At the DFT (PBE) level, the (010) surface of RhSi [P21/c] (4.6 Å film) shows a work function of 4.97 eV. According to r2SCAN meta-GGA, a V$_{S}^{0}$ center (next to 3 Hf) in HfNbS$_{4}$ [#164] (24-atom cell) has a density of states within about 0.4 eV of the Fermi level of 0.482 states/eV per atom.